{"formula": "bare, unpassivated amorphous InGaZnO4", "case": "surface O atom (bonded to 2 Ga, and to In of the adsorbate; 0.4 Å below the adsorbate-free surface's top heavy atom) beside intact adsorbed InEt3, θ = 0.86 nm⁻²", "xc": "r2SCAN on r2SCAN+rVV10 geometries", "remark": "one small patch, and a learned potential made the glass; at best metastable, as a reacted form is lower", "Q_Bader of O (ground state) [e]": -1.25, "Bader atomic charge q(O) in the core-hole final state, hole charge counted [e]": -0.77}
{"formula": "quartz (silicon dioxide)", "sg": "P3_221, #154", "case": "F dopant on an O site, in the q = -1 charge state", "xc": "r2SCAN meta-GGA", "average Bader charge of 3 O atoms 3.1 Å from the defect center [e]": -1.61, "net Bader charge of one silicon atom located 3.1 Å from the centre of the defect [e]": 3.23, "net Bader charge of one silicon atom located 3.2 Å from the centre of the defect [e]": 3.23, "net Bader charge of one oxygen atom located 3.2 Å from the centre of the defect [e]": -1.62, "net Bader charge of one oxygen atom located 3.3 Å from the centre of the defect [e]": -1.62, "net Bader charge of one oxygen atom located 3.5 Å from the centre of the defect [e]": -1.61}